DFT results

As measured, unstrained Cu2Se4SnZn (stannite, I-42m) has a = 5.684, c = 11.353 Å (XRD) and a density of 5.675 g/cm³ (300 K, X-ray). At the DFT (PBEsol) level, stannite Cu2Se4SnZn (+1.6% biaxial strain in the (001) plane) shows a unit-cell edge length a of 5.756 Å, a length of lattice vector c of 11.09 Å, a crystal density of 5.667 g/cm^3, an avg. NN distance rNN of 2.431 Å, a shortest center-to-vertex distance in the Zn coordination polyhedron of 2.471 Å and a maximum first-shell bond length around zinc of 2.471 Å.

According to DFT (PBE), Li4O4Ti [Cmcm] (-0.5% uniaxial strain along [001]) has a unit-cell edge length a of 7.976 Å, a b of 7.460 Å, a length of lattice vector c of 6.141 Å, a crystal density of 2.538 g/cm^3, an avg. NN distance rNN of 1.894 Å and a shortest center-to-vertex distance in the Ti coordination polyhedron of 1.837 Å.